{"compound": "the reaction AlHI2* → AlI2* + H* on Mo(110)", "method": "harmonic transition-state theory on RPBE//rev-vdW-DF2", "remark": "no saddle, as the path falls straight to the products; a reactant or product has no intact minimum; further bonds break past the saddle", "log10 of the reaction probability per collision from the gas (300 °C)": 0.0}
{"compound": "the reaction Ru(PhEt)(chd)* → Ru(PhEt)* + chd* on Ru(0001) precovered with 1.3 PhEt per nm²", "system": "1.59 nm² cell, PhEt: ethylbenzene, chd: 1,3-cyclohexadiene", "method": "harmonic transition-state theory on RPBE//rev-vdW-DF2", "remark": "the path may rise further; any barrier to entering the layer is left out; only an estimate, as no saddle converged; may be too fast, as any rise to the separated fragments isn't counted", "log10 of the reaction probability per collision from the gas (300 °C, if the layer doesn't block it)": -26.0}
{"compound": "the reaction HCl* → Cl* + H* on Rh(111) precovered with 7.0 Cl per nm²", "system": "1.01 nm² cell", "method": "harmonic transition-state theory on RPBE//rev-vdW-DF2", "remark": "any barrier to entering the layer is left out", "log10 of the reaction probability per collision from the gas (300 °C, if the layer doesn't block it)": -9.5}
{"compound": "decomposition of HCHO* into HCO* and H* over Ir(111) with MeCp preadsorbed at 1.9 × 10¹⁴ cm⁻²", "system": "1.61 nm² cell", "method": "harmonic transition-state theory on optB88-vdW//rev-vdW-DF2", "remark": "the same calculation in rev-vdW-DF2 missed its lab check on clean surfaces' barriers; any barrier to entering the layer is left out; the saddle is mainly another motion than the bond's breaking", "log10 of the reaction probability per collision from the gas (300 °C, if the layer doesn't block it)": 0.0}